First-principles data

- HfTi$_5$C$_3$ (C2/m), neutral titanium vacancy (V$_{\mathrm{Ti}}$) (site 3 of 4), 36-atom host supercell: r2SCAN mean density of states in a window of roughly ±0.4 eV centred on E$_F$ 0.648 states/eV per atom
- Ba2MgAg3Sn4 (C222), As substituting for Sn (site 1 of 3), 1 in 12: HSE12 mean density of states in a window of roughly ±0.4 eV centred on E$_F$ 0.332 states/eV per atom